Calculated properties

[transition-state theory on rev-vdW-DF2//r2SCAN+rVV10] clean molybdenum (110) surface, reaction GaMe3 → C3H8Ga* + H* (by C-H scission; GaMe3 = trimethylgallium) at a full inhibitor layer of butanethiol (bound by BuSH → C4H9S* + ½ H2; 5.9 per nm²), less one molecule per cell,, in-plane cell area 1.54 nm², pressure of the gas 10 Pa (remark: not checked against measurements; from a constrained structure, not a true saddle; other bonds change too; the top may be a constrained point on the way into the layer; with estimated vibrations): log10 of the reverse rate constant in s⁻¹ (250 °C) = -0.8
[transition-state theory on rev-vdW-DF2//r2SCAN+rVV10] amorphous Al2O3 with a surface F density of 7.2 nm⁻², reaction F* + MoOCl4 → Cl* + MoOFCl3, in-plane cell area 1.11 nm², pressure of the gas 10 Pa (remark: this method missed its lab check on sticking probabilities; a lower path may exist; one patch of a glass that a learned potential made; the slab has a lower form): log10 of the reverse rate constant in s⁻¹ (250 °C) = 11.1, log10 of the reaction probability per collision (250 °C) = -6.5
[transition-state theory on optB88-vdW//r2SCAN+rVV10] clean ruthenium (0001) surface, reaction [C4H8O3P]H* + RuO4 → [C4H8O3P]ORuO2(OH)* at a full inhibitor layer of butylphosphonic acid (bound by BuPO3H2 → PC4H10O3* + ½ H2; 5.7 per nm²), in-plane cell area 1.57 nm², pressure of the gas 10 Pa (remark: not checked against measurements; each molecule is taken to wait as the bound ion; the reference layer relaxed to a lower form; with estimated vibrations): log10 of the reverse rate constant in s⁻¹ (250 °C) = -3.5, log10 of the reaction probability per collision (250 °C) = -7.0
[transition-state theory on HSE06-D3(BJ)//r2SCAN+rVV10] a-HfO2 (6.7 OH/nm²), reaction O-H* + Ru(EtCp)2 → O-Ru(EtCp)* + EtCpH (Ru(EtCp)2 = bis(ethylcyclopentadienyl)ruthenium), in-plane cell area 1.19 nm², pressure of the gas 10 Pa (remark: r2SCAN+rVV10 missed its lab check on sticking probabilities; one patch of a glass that a learned potential made): log10 of the reverse rate constant in s⁻¹ (250 °C) = 6.7, log10 of the reaction probability per collision (250 °C) = -13.3
[transition-state theory on r2SCAN+rVV10] clean TiN (100) facet, reaction MoOF4 → MoOF3* + F* at a full inhibitor layer of acetylacetone (enol) (bound by Hacac → C5H7O2* + ½ H2; 3.4 per nm²), in-plane cell area 1.78 nm², pressure of the gas 10 Pa (remark: not checked against measurements; each molecule is taken to wait as the bound ion; with estimated vibrations): log10 of the reverse rate constant in s⁻¹ (400 °C) = 4.3
[transition-state theory on HSE06-D3(BJ)//r2SCAN+rVV10] amorphous Si3N4 with 4.3 NH2 and 4.3 NH per nm², reaction C11H19O2* + H2 → Hthd + H* at a full inhibitor layer of 2,2,6,6-tetramethyl-3,5-heptanedione (enol) (bound by Hthd + NH2* → C11H19O2* + NH3; 1.7 per nm²), 1.16 nm² cell, gas at 10 Pa (remark: r2SCAN+rVV10 missed its lab check on layers' densities and losses; crowded by its periodic images; its edge-sharing tetrahedra may be unusually reactive; one patch of a glass that a learned potential made; the slab has a lower form): log10 of the reverse rate constant in s⁻¹ (250 °C) = -2.9, log10 of the reaction probability per collision (250 °C) = -22.3
[transition-state theory on r2SCAN+rVV10] bare W(110), reaction Hf(OtBu)4 → C16H35HfO4* + H* (by C-H scission; Hf(OtBu)4 = tetrakis(tert-butoxo)hafnium) at a full inhibitor layer of ethanol (bound by EtOH → C2H5O* + ½ H2; 6.7 per nm²), 1.48 nm² cell, gas at 10 Pa (remark: not checked against measurements; a product has no bond to the surface, and might desorb; an unconfirmed saddle; with estimated vibrations): log10 of the reverse rate constant in s⁻¹ (250 °C) = 6.0
[transition-state theory on ωB97M-V//r2SCAN+rVV10] amorphous SiO2 with 4.1 OH per nm², reaction O-H* + HfCp(NMe2)3 → O-Hf(C5H5)(NMe2)2* + HNMe2 (HfCp(NMe2)3 = (cyclopentadienyl)tris(dimethylamido)hafnium) at a full inhibitor layer of butyl(dimethylamino)dimethylsilane (bound by SiMe2(nBu)(NMe2) + H* → SiC6H15* + C2H7N; 2.1 per nm²), 1.45 nm² cell, gas at 10 Pa (remark: not checked against measurements; a spectator ligand has slipped on or left its metal; an unconfirmed saddle; one patch of a glass that a learned potential made; the slab has a lower form; with estimated vibrations): log10 of the reverse rate constant in s⁻¹ (250 °C) = 10.7
[transition-state theory on optB88-vdW//r2SCAN+rVV10] clean platinum (111) surface, reaction MoCl5 → MoCl4* + Cl* at a full inhibitor layer of bis(dimethylamino)dimethylsilane (bound by SiMe2(NMe2)2 → SiC6H17N2* + ½ H2; 1.2 per nm²), less one molecule per cell,, in-plane cell area 1.67 nm², pressure of the gas 10 Pa (remark: not checked against measurements; with estimated vibrations): log10 of the reverse rate constant in s⁻¹ (400 °C) = 11.4